Calculated properties

An O atom (bonded to 3 Zr at 2.03 to 2.22 Å; 1.6 Å from the defect's centre; 1.9 Å into the amorphous ZrO2 from the interface) at an O vacancy (charge +2; 2.8 Å into the amorphous ZrO2 from the interface) in a stack of amorphous ZrO2 on amorphous SiO2 was studied in HSE06 ΔSCF (remark: atoms' shifts narrowly missed their lab check; one small model of the interface; includes a wider rearrangement of the stack; atoms move off their sites), where its O 1s chemical shift from the average binding energy in the bulk-like region of the amorphous ZrO₂ in the absence of the defect equals 0.50 eV.
The reaction Si-O + CH3OH → Si-OCH3 + H-O of one molecule with one Si-O bond in HfSiO₄ in the amorphous state (at one 1.62 Å bond picked for a low transition state, with the attacked Si bonded to 4 O, and the leaving O to 1 Si and 2 Hf at angles of 93° and 171° to the bond, with the molecule beside it, before it reacts) was studied in r²SCAN+rVV10 (remark: a learned potential made the glass; other bonds change too), where its leaving-group distance d(Si–O_lg) at the attacked Si equals 1.61 Å, its d(Si–O) between the attacked atom and the O from the molecule equals 2.95 Å, its distance between the O of the molecule and the transferred H equals 0.98 Å and its distance between the leaving O and the transferred H equals 2.78 Å.
A V atom (in Cl2H2NV; bonded to N and 2 Cl, and to O of the surface) of the adsorbed product of the step O-VCl3* + NH3 → O-VCl2(NH2)* + HCl (earlier: VCl4 binds at O-H and loses Cl as HCl) on (101) surface of α-cristobalite SiO₂ with a single-silanol density of 4.9 nm⁻² (coverage 0.61 per nm²) was studied in HSE06 ΔSCF on r²SCAN+rVV10 geometries (remark: its lab check passed, but had no case like this; its calibration, in a metal, may not carry over; the product may have lower forms; less sure, as electrons probably drifted into a level that the hole pulls down; about the mean of a spin-split line; less sure for a transition metal in a compound), where its binding energy E_b of the vanadium 2p3/2 level with respect to the vacuum level of the surface without adsorbates (calibrated to one measured line) equals 521.87 eV.
Within r²SCAN+rVV10, the band of the antisymmetric Ge-H stretch of GeH3 bonded to Si (2 modes per cell) at the reacting site after the step Ge2H6(g) → GeH3* + GeH3* (at the two atoms of one dimer (bare Si and bare Sn)) on Si(001)-(2×1) surface terminated with hydrogen except at the reaction site (2.4 nm² cell) (remark: the product may have lower forms) is found to have an intensity-weighted band center in the harmonic approximation of 2131 1/cm, an anharmonic wavenumber estimated from a Morse potential of 2054 1/cm and a harmonic frequency ω of the deuterated analog (D for H) of 1519 1/cm.
Within RPBE//r²SCAN+rVV10, the ligand transfer F* + SiCl(CH3)3 → Cl* + SiF(CH3)3, which hands Cl to a top Al atom (originally bonded to 2 O and 2 F) on F-terminated α-Al₂O₃(0001) (10.2 F/nm²) (1.37 nm² cell) (remark: not checked against measurements; the starting site has a lower form) is found to have an energy of the lowest-energy bound state located relative to the separated reactants of -0.25 eV and a ΔE (most strongly bound state found → separated products) of 0.15 eV.
Within DD-PBE0 on HSE06 geometries, a Mn-for-Ti substitution (MnTi) in tetragonal SrTiO₃ (I4/mcm, tetragonal) (charge -1, spin 2, about C1 symmetry, nucleus: Ti with 6 O at 1.83 to 2.04 Å, 3.91 Å from the atom with the most spin) (remark: not checked against measurements; some of the distortion may be the host's own) is found to have a nuclear quadrupole coupling constant C_Q of ⁴⁷Ti of -27.1 MHz.
Within RPBE//rev-vdW-DF2, the surface step SiCl₄* → SiCl₃* + Cl* on the Ni termination of δ-Ni₂Si(100) (cell axes b < a < c) covered beforehand with 5.7 CO per nm² (1.05 nm² cell) (remark: the layer rearranges into a higher form than its reference, and a lower one may exist; it binds differently on the clean surface; the clean surface's value is doubtful) is found to have a difference in gas-referenced transition-state energy between the covered and clean surfaces (covered − clean) of 1.01 eV.
Within DD-r²SCAN, a Hf-for-Ge substitution (HfGe) in α-quartz GeO₂ (net spin 1 μB at charge +1 and 0 μB at charge 0) (remark: such values missed their lab check) is found to have a relaxation energy in charge state +1, from the equilibrium geometry of charge state 0 of 1.32 eV, a HR factor, q = +1, starting at the q = 0 geometry of 42, a 1D effective phonon energy ħΩ, charge +1, +1/0 CCD of 26 meV, a relaxation energy in charge state 0, from the equilibrium geometry of charge state +1 of 1.60 eV, a HR factor, q = 0, starting at the q = +1 geometry of 41 and a 1D effective phonon energy ħΩ, charge 0, +1/0 CCD of 35 meV.
V_N near the Si₂N₂O/Si(001) interface (0.2 Å into the Si from interface 1, at a site bonded to 3 Si) was studied in HISS (remark: one site in one model; the defect moves or rebonds away from this site; the same calculation in HSE06 missed its lab check), where its thermodynamic transition level ε(+1/0) relative to the Si valence band maximum equals 0.81 eV.
Within ωB97M-V on a saddle from the learned potential OrbMol-v2, the gas-phase insertion CoCl2 + SiCl2 → Co(SiCl3)Cl (remark: not checked against measurements; DFT didn't confirm this saddle) is found to have a transition-state electronic energy relative to the separated reactants (quartet path) of -80.5 kJ/mol.
Al replacing Ga near the interface of an amorphous Al₂O₃ layer on amorphous InGaZnO₄ (2.2 Å into the amorphous InGaZnO4 from interface 1, at a site bonded to 5 O) was studied in r2SCAN (remark: one site in one model; includes a wider rearrangement of the stack; involves a charge at which the stack's own anions bond to each other; the same calculation in HSE06 missed its lab check), where its thermodynamic transition level ε(+2/0) relative to the valence band maximum of amorphous InGaZnO₄ equals 0.44 eV.
Within r²SCAN on HSE06 geometries, Al on Ga's site next to Zn on Ga's site in wurtzite GaN (P63mc) (charge 0, spin 1/2, about C1 symmetry, nucleus: Ga with 4 N at 1.95 Å, 5.04 Å from the atom with the most spin) is found to have a net spin within the atom's Voronoi cell of 0.002 electrons.
Within r²SCAN+rVV10, yttrium-doped tetragonal HfO₂ (space group P42/nmc) with Y on 12.5% of its cation sites and compensating vacancies on 3.12% of its O sites (clamped to the polar phase's (111) plane at -2% biaxial strain, in its own lowest orientation, one quasi-random Hf28Y4O62 cell) (remark: the tetragonal cell is distorted, and is tetragonal only on average) is found to have a mean atomic charge of Y from Bader analysis of 2.26 e, a mean atomic charge of Hf from Bader analysis of 2.73 e and a mean atomic charge of O from Bader analysis of -1.38 e.
the gas-phase abstraction Si(CH3)3(N(CH3)2) + CF3 → Si(CH3)3(N(CH2)(CH3)) + CHF3 was studied in transition-state theory with Eckart tunneling on r²SCAN-D4//ωB97X-D3(BJ), where its log10 of the high-pressure-limit rate constant (cm³ molecule⁻¹ s⁻¹) at 100 °C equals -13.4, its log10 of the high-pressure-limit rate constant (cm³ molecule⁻¹ s⁻¹) at 200 °C equals -13.7, its log10 of the high-pressure-limit rate constant (cm³ molecule⁻¹ s⁻¹) at 300 °C equals -13.8 and its log10 of the high-pressure-limit rate constant (cm³ molecule⁻¹ s⁻¹) at 400 °C equals -13.9.
Within r²SCAN+rVV10, the reaction Zn-O + NH3 → Zn-NH2 + H-O of one molecule with one Zn-O bond in amorphous ZnSnO3 (at one 1.91 Å bond picked as typical, with the attacked Zn bonded to 4 O, and the leaving O to 2 Zn and 1 Sn at angles of 103° and 117° to the bond, before the molecule comes) (remark: a learned potential made the glass) is found to have a QTAIM charge of the attacked Zn center of 1.28 e and an atoms-in-molecules (AIM) net charge of the leaving oxygen of -1.25 e.
Within r²SCAN with semicore states, an O atom (bonded to 2 In and 2 Ga at 1.91 to 2.41 Å) in amorphous In-Ga-Zn oxide (In:Ga:Zn = 3:2:1) (defect-free, quenched sample 8) (remark: such values missed their lab check; a learned potential made the glass) is found to have an electric quadrupole coupling constant C_Q of the O-17 nucleus of 3.06 MHz.